First-principles data

- NaFeO6I (P312), at 5 GPa: r²SCAN+SOC largest atomic spin magnetic moment 1.791 μB, magnitude of the largest atomic orbital magnetic moment 0.006 μB
- K2LaN4Re (I-4): r²SCAN E_f -0.76 eV atom⁻¹
- CoNi4Cu3 (P2/m), +2% biaxial strain in the (001) plane: r²SCAN average DOS within approximately ±0.2 eV of the Fermi level 0.867 states/eV per atom, degree of spin polarisation around EF -60.33 %, largest atomic spin magnetic moment 2.020 μB
- CaCrRh2 (P4/mmm), at 3 GPa: GGA-PBEsol μ_orb of the most magnetic element 0.026 μB
- Al4CoU (P-62m), uniaxial [0001] strain of +2%: GGA-PBEsol average DOS within approximately ±0.4 eV of the Fermi level 1.169 states/eV per atom, degree of spin polarisation around EF 45.90 %, largest atomic spin magnetic moment 1.423 μB, energy relative to the unstrained structure 3.361 meV per atom, σ_uniaxial (tensile > 0) 3.337 GPa
- Ag2Cr (Cmcm): vdW-DF-cx (remark: not the ground state) magnetic moment per atom 1.42 μB per atom
- TaZrSe2 (P63/mmc): AM05 volume 20.8 Å³/atom
- AuNiSn6 (R-3): r²SCAN-L (remark: doubtful: it includes the strain energy of another functional's geometry) E_f 0.02 eV atom⁻¹
- Ca2LaO6Ta (R-3): SevenNet-l3i5 (machine-learned potential) modulus of rigidity (Hill average) 58.02 GPa, isotropic Young's modulus in the Voigt–Reuss–Hill (VRH) scheme 149.8 GPa, elastic stiffness constant C11 219.3 GPa, elastic stiffness constant C12 99.40 GPa, elastic stiffness constant C13 68.07 GPa, elastic stiffness constant C33 178.4 GPa
- LaPb2PtSi (I4mm), uniaxial [110] strain of +2.4%, laterally clamped: r²SCAN average DOS within approximately ±0.2 eV of the Fermi level 0.279 states/eV per atom, energy relative to the unstrained structure 4.697 meV per atom, σ_uniaxial (tensile > 0) 2.392 GPa
- Ni7Ti (P-6m2): r²SCAN (remark: doubtful) K0 211 GPa
- SSeSi (P2_1/c): rMS-RPBEl (remark: doubtful) electron effective mass 0.90 m_0